First-principles data

Task: estimate the DD-PBE0 on HSE06 geometries result for a carbon–carbon defect pair (CO–CO) in α-quartz SiO<sub>2</sub> (charge -1, spin 1/2, about C1 symmetry, nucleus: O with 2 Si at 1.59 to 1.63 Å, 3.66 Å from the atom with the most spin).
Answer: ¹⁷O Fermi contact term -22.6 MHz, ¹⁷O dipolar hyperfine coupling T (A∥ = a<sub>iso</sub> + 2T) -1.63 MHz, ¹⁷O quadrupolar coupling constant C<sub>Q</sub> -5.56 MHz and net spin within the atom's Voronoi cell 0.015 electrons